Simulation summary

Task: estimate the DFT-r2SCAN result for neodymium oxytungstate (I4$_1$/acd) (remark: 4f levels left out).
Answer: computed band gap 3.47 eV

Q: What does DFT-HSE06 give for Na$_2$CuP (Cmcm)?
A: The computed band gap is 1.32 eV.

Q: What does r2SCAN+rVV10 give for CaPb$_2$S$_3$ (Immm)?
A: The computed band gap is 1.47 eV.

Task: estimate the DFT-HSE06 result for FrAc$_2$SbTe$_2$ (P$\bar{3}$m1).
Answer: computed band gap 1.37 eV

Q: What does DD-r2SCANH with spin-orbit coupling give for Li$_2$BaAl$_2$O$_2$N$_2$ (P4/m)?
A: The computed band gap is 2.99 eV.

Task: estimate the r2SCAN+U result for Mg$_7$NiO$_8$ (P4/mmm).
Answer: computed band gap 4.09 eV

Task: estimate the DFT-HSE06 result for MnGa$_3$Nb$_{11}$WO$_{36}$ (P1).
Answer: computed band gap 3.20 eV

Task: estimate the DFT-r2SCAN result for Li5MgNbP4 (Pmmn).
Answer: computed band gap 1.34 eV